DFT results

At the r²SCAN level, Mg3SbBi (space group P3m1) (under -0.8% of biaxial strain in the (0001) plane) shows a computed widest band gap in the vicinity of the Fermi level of 0.552 eV and a computed E<sub>gap</sub> (HOMO-LUMO) of 0.552 eV.

At the rVV10 level, the point defect As<sub>Se</sub> (site 5 of 7) in Mo2 S1 Se7 W2 (space group Pm) (1 out of 14) shows a computed widest band gap in the vicinity of the Fermi level of 0.594 eV and a computed E<sub>gap</sub> (HOMO-LUMO) of 0.000 eV.

At the LDA level, the neutral point defect Vac<sub>Ti</sub> in tetragonal perovskite lead titanate (30 atoms/cell) shows a computed widest band gap in the vicinity of the Fermi level of 1.170 eV and a computed E<sub>gap</sub> (HOMO-LUMO) of 0.325 eV.

According to GGA-PBEsol, a neutral K interstitial in K2TaNbO6 (space group P4/mmm) (30-atom cell) has a computed widest band gap in the vicinity of the Fermi level of 1.685 eV and a computed E<sub>gap</sub> (HOMO-LUMO) of 0.000 eV. Measurements on undoped KTa0.5Nb0.5O3 (alloy) find a band gap of 3.6 eV.

At the PBE0@PBE level, the neutral point defect Vac<sub>Ge</sub> in α-quartz germanium dioxide (27 atoms/cell) (remark: doubtful) shows a computed widest band gap in the vicinity of the Fermi level of 1.507 eV. In experiments on undoped GeO2 (hexagonal, quartz type, P3121), the band gap is 6.6 eV.

At the HSE level, aluminum nitride (AlN) (space group R3m) (ε<sub>biaxial</sub> = +2.25%, strain plane (111)) shows a computed widest band gap in the vicinity of the Fermi level of 4.364 eV and a computed E<sub>gap</sub> (HOMO-LUMO) of 4.364 eV. As measured, unstrained AlN (wurtzite, P63mc) has a band gap of 6.2 eV (298 K).

According to PBE+D3(BJ), the neutral point defect Vac<sub>Cd</sub> in wurtzite cadmium sulfide (36 atoms/cell) (remark: doubtful: the moment doesn't fit the electron count, so bands are partly filled on this k-mesh) has a computed widest band gap in the vicinity of the Fermi level of 1.245 eV and a computed E<sub>gap</sub> (HOMO-LUMO) of 0.000 eV. Measurements on undoped CdS (P63mc) find a band gap of 2.4 eV (bulk).

At the GGA-PBE level, Al1 N3 Sc2 (space group C2/m) shows a computed widest band gap in the vicinity of the Fermi level of 0.443 eV and a computed E<sub>gap</sub> (HOMO-LUMO) of 0.443 eV.